Simulation summary

fluorinated (110) face of rutile-phase SnO₂ carrying 9.3 fluorine atoms per square nanometer, reaction Sn(NH3)* + 4 F* → Sn vacancy + SnF4(NH3)(g) at a top Sn atom (originally bonded to 5 O and 1 F), lateral cell area of 1.29 nm² by rev-vdW-DF2//r2SCAN+rVV10 (remark: not checked against measurements; a state may be metastable; sensitive to the slab's thickness) → E_des(etch product) 4.40 eV
NiCl₂(101̄4) with a single extra NiCl₂ formula unit, reaction Ni(NMe2)* + Cl* → NiCl(NMe2)(g) at the added Ni atom (originally bonded to 4 Cl), lateral cell area of 1.44 nm² by r2SCAN+rVV10 (remark: not checked against measurements) → E_des(etch product) 1.92 eV
m-ZrO₂(1̄11) fluorinated to 18.0 F per nm², reaction ZrI* + 3 F* → Zr vacancy + ZrF3I(g) at a top Zr atom (originally bonded to 6 F; already out on the surface, 6.4 Å from its lattice site), after surface restructuring, in a cell of 1.33 nm² by r2SCAN+rVV10 (remark: not checked against measurements; the surface has many rebuilt forms, and lower ones may exist; the surface is metastable, as it has a lower form) → E_des(etch product) 2.50 eV
GaF₃(011̄2) surface at a six-coordinate site, reaction GaBr3* → Ga vacancy + GaBr3(g) at a top Ga atom (originally bonded to 6 F), lateral cell area of 2.01 nm² by ωB97M-V//r2SCAN+rVV10 (remark: not checked against measurements; a state may be metastable) → E_des(etch product) 2.44 eV
MnCl₂(101̄4) slab, reaction Mn(CF3COO)2* → Mn vacancy + Mn(CF3COO)2(g) at a top Mn atom (originally bonded to 5 Cl), lateral cell area of 1.58 nm² by r2SCAN+rVV10 (remark: not checked against measurements) → E_des(etch product) 2.95 eV
five-coordinate site of α-AlF₃(011̄2), reaction Al(tfac)3* → Al vacancy + Al(tfac)3(g) (tfac = trifluoroacetylacetonate) at a top Al atom (originally bonded to 5 F), lateral cell area of 1.92 nm² by HSE06-D3(BJ)//r2SCAN+rVV10 (remark: not checked against measurements; a state may be metastable; crowded by its periodic images) → E_des(etch product) 3.08 eV
SnF₄(001) slab, reaction Sn(CH3COO)2* + 2 F* → Sn vacancy + SnF2(CH3COO)2(g) at a top Sn atom (originally bonded to 6 F), lateral cell area of 1.65 nm² by ωB97M-V//r2SCAN+rVV10 (remark: not checked against measurements) → E_des(etch product) 3.88 eV
YF₃(010) with a single extra YF₃ formula unit, reaction Y(hfac)* + 2 F* → YF2(hfac)(g) at the added Y atom (originally bonded to 6 F), lateral cell area of 1.66 nm² by RPBE//r2SCAN+rVV10 (remark: not checked against measurements) → E_des(etch product) 1.34 eV
LaCl₃(101̄0) slab, reaction La(OCH3)3* → La vacancy + La(OCH3)3(g) at a top La atom (originally bonded to 8 Cl), lateral cell area of 1.96 nm² by RPBE//r2SCAN+rVV10 (remark: not checked against measurements; a state may be metastable) → E_des(etch product) 1.87 eV
ScF3(100) at its fivefold site, reaction Sc(NH2)3* → Sc vacancy + Sc(NH2)3(g) at a top Sc atom (originally bonded to 5 F), 1.62 nm² cell by rev-vdW-DF2//r2SCAN+rVV10 (remark: not checked against measurements; a state may be metastable; includes a rearrangement of the surface; the vacancy's form may be peculiar to r2SCAN+rVV10) → E_des(etch product) 5.40 eV
bare CoO(100), reaction CoCl2(py)* + 2 H* (on O) → Co vacancy holding 2 H + CoCl2(py)(g) (py = pyridine) at a top Co atom (originally bonded to 5 O), 1.42 nm² cell by r2SCAN+rVV10 (remark: not checked against measurements; a structure isn't fully relaxed) → E_des(etch product) 3.25 eV
amorphous HfOF₂, reaction Hf(C2H5)3* + F* → Hf vacancy + HfF(C2H5)3(g) at a top Hf atom (originally bonded to 6 F), lateral cell area of 1.39 nm² by ωB97M-V//r2SCAN+rVV10 (remark: not checked against measurements; one site of one small amorphous model) → E_des(etch product) 3.02 eV
MgF₂(110) slab, reaction Mg(CH3COO)* + F* → Mg vacancy + MgF(CH3COO)(g) at a top Mg atom (originally bonded to 5 F), lateral cell area of 1.58 nm² by HSE06-D3(BJ)//r2SCAN+rVV10 (remark: not checked against measurements) → E_des(etch product) 5.93 eV
fluorinated anatase TiO₂(101) carrying 10.3 F/nm², reaction Ti(HCOO)2* + 2 F* → Ti vacancy + TiF2(HCOO)2(g) at a top Ti atom (originally bonded to 4 O and 2 F), lateral cell area of 1.16 nm² by r2SCAN+rVV10 (remark: not checked against measurements) → E_des(etch product) 3.54 eV
α-PdCl2(110), reaction Pd(Me2amd)* + Cl* → Pd vacancy + PdCl(Me2amd)(g) (Me2amd = N,N'-dimethylacetamidinate) at a top Pd atom (originally bonded to 4 Cl), 1.55 nm² cell by r2SCAN+rVV10 (remark: not checked against measurements) → E_des(etch product) 4.32 eV
BaF₂(111) slab, reaction Ba(PMe3)* + 2 F* → Ba vacancy + BaF2(PMe3)(g) at a top Ba atom (originally bonded to 7 F), lateral cell area of 1.48 nm² by RPBE//r2SCAN+rVV10 (remark: not checked against measurements) → E_des(etch product) 3.71 eV
clean β-Ga₂O₃(010) surface, reaction GaCl3(NMe3)* + 3 H* (on O) → Ga vacancy holding 3 H + GaCl3(NMe3)(g) at a top Ga atom (originally bonded to 3 O), lateral cell area of 1.37 nm² by ωB97M-V//r2SCAN+rVV10 (remark: not checked against measurements; a state may be metastable; the surface is metastable, as it has a lower form) → E_des(etch product) 2.89 eV
amorphous ZrF₄, reaction Zr(OCH3)* + 3 F* → Zr vacancy + ZrF3(OCH3)(g) at a top Zr atom (originally bonded to 6 F), lateral cell area of 1.39 nm² by rev-vdW-DF2//r2SCAN+rVV10 (remark: not checked against measurements; one site of one small amorphous model) → E_des(etch product) 2.72 eV
InF₃(011̄2) slab, reaction In(tfac)3* → In vacancy + In(tfac)3(g) (tfac = trifluoroacetylacetonate) at a top In atom (originally bonded to 6 F), lateral cell area of 1.17 nm² by r2SCAN+rVV10 (remark: not checked against measurements; a state may be metastable; crowded by its periodic images) → E_des(etch product) 2.64 eV
CoCl₂(101̄4) with a single extra CoCl₂ formula unit, reaction CoI* + Cl* → CoClI(g) at the added Co atom (originally bonded to 4 Cl), lateral cell area of 1.49 nm² by HSE06-D3(BJ)//r2SCAN+rVV10 (remark: not checked against measurements) → E_des(etch product) 1.41 eV
β-phase PbF₂(111), reaction Pb(acac)2* → Pb vacancy + Pb(acac)2(g) at a top Pb atom (originally bonded to 7 F), lateral cell area of 1.35 nm² by HSE06-D3(BJ)//r2SCAN+rVV10 (remark: not checked against measurements; a state may be metastable; may include a rearrangement of the surface; the vacancy's form may be peculiar to r2SCAN+rVV10) → E_des(etch product) 2.80 eV
chlorinated monoclinic HfO2(-111), with 9.2 Cl per nm², reaction Hf(CH3COO)3* + Cl* → Hf vacancy + HfCl(CH3COO)3(g) at a top Hf atom (originally bonded to 4 O and 3 Cl), 1.31 nm² cell by RPBE//r2SCAN+rVV10 (remark: not checked against measurements; includes the strain of a crowded layer; may include a rearrangement of the surface) → E_des(etch product) -0.13 eV
FeCl2(10-14), reaction Fe(CH3)* + Cl* → Fe vacancy + FeCl(CH3)(g) at a top Fe atom (originally bonded to 5 Cl), 1.50 nm² cell by rev-vdW-DF2//r2SCAN+rVV10 (remark: not checked against measurements; includes a rearrangement of the surface; its electronic state is in doubt; the vacancy's form may be peculiar to r2SCAN+rVV10) → E_des(etch product) 1.10 eV
fluorine-terminated bixbyite-type Y₂O₃(111) with a F surface density of 3.1 nm⁻², reaction Y(OCH3)2* + F* → Y vacancy + YF(OCH3)2(g) at a top Y atom (originally bonded to 3 O and 3 F), lateral cell area of 1.94 nm² by RPBE//r2SCAN+rVV10 (remark: not checked against measurements) → E_des(etch product) 5.78 eV